Calculated properties

With PET-OMat-S+D3(BJ) (machine-learned potential), we obtain for Ga2AlTe3 [C2/m] a frequency of the lowest Γ-point optical mode (negative values denote imaginary frequencies) of 37.93 cm⁻¹.

With SCAN+rVV10, we obtain for Ba₃Ga₄O₉ [No. 166] a theoretical energy gap of 2.7 eV.

With DD-RSH-CAM, we obtain for KZnP [P63/mmc] a theoretical energy gap of 1.8 eV.

Calculations on CuCNTe [No. 186] with PET-OMat-S (machine-learned potential) yield a C44 of 6.34 GPa, a νH of 0.338, an isotropic aggregate VP of 3.722 km s⁻¹, a polycrystalline shear wave velocity of 1.842 km s⁻¹ and a Debye temperature ΘD from the average sound velocity of 213.9 K.

Calculations on Cs₂NbO₃F [No. 107] with DFT (PBEsol) yield a frequency of the lowest Γ-point optical mode (negative values denote imaginary frequencies) of -138.5 cm⁻¹, an ε∞ (isotropic average) of 4.103, a static refractive index n(0) averaged over directions of 2.026 and a birefringence Δn (ne − no) of -0.310.

Calculations on Sc₂Ru₂Al [No. 71] (+0.8% equibiaxial strain in (001)) with r2SCAN meta-GGA yield a frequency of the lowest Γ-point optical mode (negative values denote imaginary frequencies) of 111.4 cm⁻¹.

With r2SCAN meta-GGA, we obtain for Nb₄AlSiC₂ [No. 187] a phonon-limited basal-plane resistivity at 300 K of 12.74 uOhm cm, a 300 K lattice-scattering resistivity along c of 115.8 uOhm cm, an electron-phonon interaction constant lambda of 0.267 and a conduction-electron mean free path at 300 K of 11.76 nm.

Calculations on HfTaAu [No. 129] with MACE-MPA-0 (machine-learned potential) yield a frequency of the lowest Γ-point optical mode (negative values denote imaginary frequencies) of 67.22 cm⁻¹.

Calculations on HfRhCuSi₂ [No. 119] with DFT (PBEsol) yield a frequency of the lowest Γ-point optical mode (negative values denote imaginary frequencies) of 102.9 cm⁻¹.

With HSE06 hybrid DFT, we obtain for Cd4SnTe5 [R3m] (on the lattice of Cd4ZnTe5) a frequency of the lowest Γ-point optical mode (negative values denote imaginary frequencies) of -25.75 cm⁻¹.

With HSE06 hybrid DFT, we obtain for Al2Sn2Se3S [Fmm2] (-1.5% uniaxial strain along [010]) an average volume per atom of 26 A^3/atom.

Calculations on Cd₃Zn₂Te₅ [No. 160] (+3% strain applied along the [112̄0] axis) with Stillinger-Weber (force field) yield a frequency of the lowest Γ-point optical mode (negative values denote imaginary frequencies) of 28.87 cm⁻¹.

With PBEsol+D3(BJ), we obtain for Be₂Pb₂P₃Sb [No. 5] a density of electronic states g(E) within roughly 0.2 eV on either side of the Fermi level of 0.070 states/eV per atom.

With DFT (PBEsol), we obtain for ScZrN₂ [No. 166] a density of electronic states g(E) within roughly 0.2 eV on either side of the Fermi level of 0.241 states/eV per atom, an average vF of 8.138 10⁵ m/s, a VRH shear modulus G of 174.7 GPa, an E_VRH of 421.7 GPa, a C11 of 471.2 GPa and a C12 of 117.5 GPa.

With MACE-MPA-0 (machine-learned potential), we obtain for CoAuSn4 [P4/mmm] a frequency of the lowest Γ-point optical mode (negative values denote imaginary frequencies) of 51.14 cm⁻¹.

With HSE06 hybrid DFT, we obtain for Al₂CO [No. 166] (remark: doubtful: it includes the strain energy of another functional's geometry) an E − E(P4̄m2) of -20.87 meV atom⁻¹.

Calculations on La₂GaSi₃ [No. 25] (in the Sr₂GaSi₃ lattice) with rev-vdW-DF2 yield a density of electronic states g(E) within roughly 0.2 eV on either side of the Fermi level of 0.608 states/eV per atom.

With PBEsol+D3(BJ), we obtain for CsKCaH4 [I4mm] an incompressibility of 20 GPa.

With HISS, we obtain for NbV₂Al₃ [No. 12] an average volume per atom of 15 A^3/atom.

With HSE06 hybrid DFT, we obtain for Fe₂CoB₂ [No. 10] (remark: doubtful: the run may have ended in a false, metastable or unconverged electronic or spin state) a net magnetization of 1.5 μ_B/atom.

Calculations on Ni2B [I4/mcm] (-2% biaxial strain in the (001) plane) with HSE03 yield a frequency of the lowest Γ-point optical mode (negative values denote imaginary frequencies) of 115.5 cm⁻¹.

With DFT (PBEsol), we obtain for LaPdGe [P63/mmc] a bulk resistivity × MFP, c direction of 11.45 10⁻¹⁶ Ω m².

Calculations on Na₂SrI₄ [No. 12] with DD-r2SCANH yield a theoretical minimum direct band gap of 6.097 eV.

With PET-OMat-S (machine-learned potential), we obtain for Zr₄GeC₂S [No. 187] an average volume per atom of 16 A^3/atom.